First-principles data

Within DFT-r2SCAN, NaS3 in Imm2, orthorhombic is found to have a density of 2.126 g/cm³, a mean distance to the nearest neighbour of 2.221 Å, a lattice constant a of 3.555 Å, a lattice constant b of 6.919 Å, a lattice constant c of 7.567 Å and a mean distance from the S site to its first shell of neighbours of 1.995 Å.

La2PdSi in Amm2, orthorhombic (lattice fixed to that of La2CuSi) was studied in DFT-r2SCAN, where its mean distance to the nearest neighbour equals 2.878 Å and its mean distance from the Pd site to its 2 nearest neighbours equals 2.600 Å.

Nb2V3Fe in R-3m (+3% biaxial strain in the (0001) plane) was studied in DFT-PBEsol, where its density of states within about 0.2 eV of the Fermi level equals 0.897 states/eV per atom, its energy relative to the unstrained cell equals 19.18 meV/atom and its mean in-plane stress, positive in tension equals 6.923 GPa.

Within DFT-r2SCAN, ordered AlP0.4As0.6 in C2, monoclinic (remark: doubtful) is found to have an electron effective mass of 0.32 electron masses.